{"compound": "La2Os4Ga3CuC2", "space_group": "I4mm", "method": "PET-MAD-S 1.6 (machine-learned potential)", "remark": "doubtful: the cell and its end members may not have kept one structure", "mixing energy relative to LaOs2Ga2C and LaOs2Cu2C in the P4/mmm structure [meV per atom]": -29.80}
{"compound": "VGaO3", "space_group": "Cmcm", "system": "(110) surface, 9.0 Å film", "method": "DFT (PBEsol)", "remark": "not the ground state", "density of states within about 0.2 eV of the Fermi energy [states/eV per atom]": 0.270, "spin polarization around the Fermi energy [%]": 72.95, "largest local magnetic moment (spin contribution) [μ_B]": 1.291}
{"compound": "Cd2ZnS3", "space_group": "Pmn21", "system": "neutral Zn-on-Cd antisite (site 2 of 2), 24-atom cell", "method": "r2SCAN meta-GGA", "average outward displacement of the defect's nearest neighbors [Å]": -0.159, "maximum change in position of a host atom [Å]": 0.167}
{"compound": "Zr3Ga5", "space_group": "#63", "system": "(110) facet, 11.0 Å film", "method": "HSE06 hybrid DFT", "remark": "doubtful: it includes the strain energy of another functional's geometry", "surface energy [J/m²]": 1.7}
{"compound": "Ag2Zn8Ga", "space_group": "#12", "system": "(001) facet, 6.3 Å film", "method": "r2SCAN+rVV10", "remark": "doubtful", "density of states within about 0.2 eV of the Fermi energy [states/eV per atom]": 0.248}
{"compound": "Ta2NbO6", "space_group": "#136", "method": "MS-B86bl", "density of states within about 0.4 eV of the Fermi energy [states/eV per atom]": 0.284}
{"compound": "InAu2Bi", "space_group": "Pmma", "method": "BEEF-vdW", "density of states within about 0.4 eV of the Fermi energy [states/eV per atom]": 0.430}
{"compound": "Pt2B", "space_group": "P63/mmc", "system": "Ti substituting for Pt, 1 in 16", "method": "r2SCAN meta-GGA", "energy of substitution [eV]": -1.4}
{"compound": "Na4TcO5", "space_group": "#79", "system": "neutral O vacancy (5-fold site), 30-atom cell", "method": "DFT (PBEsol)", "density of states within about 0.4 eV of the Fermi energy [states/eV per atom]": 0.545}
{"compound": "zero-dimensional perovskite Cs4PbBr6", "space_group": "#167", "system": "substitutional Ga impurity at the Pb site, 1 in 4", "method": "HSE06 hybrid DFT", "energy of substitution [eV]": 1.5}
{"compound": "TiRuCoGe", "space_group": "F-43m", "system": "neutral Co vacancy, 32-atom cell, from the pure elements", "method": "BEEF-vdW", "remark": "doubtful: it includes the strain energy of another functional's geometry", "defect formation enthalpy ΔHf [eV]": 0.3}
{"compound": "GaP", "space_group": "R-3m", "system": "(0001) surface, 6.4 Å film", "experiment": "GaP (F-43m): surface energy 2.6 J/m² (single crystal, (100) face, indentation bend fracture)", "method": "DFT (PBEsol)", "surface energy [J/m²]": 1.0}